Calculated properties

ordered RbVBr2.5Cl0.5 (space group Amm2) | MACE-MPA-0 (machine-learned potential) (remark: not the ground state) | formation energy -1.4 eV per atom
ZrCuSi2 (space group P4/nmm) | BLYP (remark: doubtful: it includes the strain energy of another functional's geometry) | formation energy -0.3 eV per atom
ordered Cs0.5Rb0.5NaS (space group P4mm) | PBEsol | formation energy -1.1 eV per atom
Ru3ZnSi2 (space group P4/mmm) | r²SCAN | formation energy -0.5 eV per atom
GaAl3As2PSb (space group Cm) | LDA | formation energy -0.4 eV per atom
TaW5Mo2 (space group I4/mmm) | r2SCAN+SOC | formation energy 0.0 eV per atom
ordered Mg0.25Zn0.75S (space group C2/m) | LDA (remark: doubtful: it includes the strain energy of another functional's geometry) | formation energy -0.8 eV per atom
Ga2Al2N3As (space group Cmm2) | r²SCAN | formation energy -0.6 eV per atom
Mn3Pb (space group Fm-3m) | LDA (remark: not the ground state; doubtful: it includes the strain energy of another functional's geometry) | formation energy 0.8 eV per atom
TiZr2S3Se3 (space group P3m1) | MACE-MPA-0+D3(BJ) (machine-learned potential) | formation energy -1.4 eV per atom
ordered In0.25Al0.75P (space group Cm) | r²SCAN | formation energy -0.6 eV per atom
Pb2CdO2ICl (space group Cm) | LDA | formation energy -1.3 eV per atom
SrHfF6 (space group Fm-3m), input structure in space group R-3 | rev-vdW-DF2 | formation energy -4.0 eV per atom
Hf5SnSe12 (space group F222) | HSE06 | formation energy -1.2 eV per atom
BaCaSn3O8 (space group Cm) | MACE-MPA-0+D3(BJ) (machine-learned potential) | formation energy -2.3 eV per atom
ordered CaMgAu2Al0.5Ga0.5 (space group C222) | r2SCAN+D3(BJ) | formation energy -0.6 eV per atom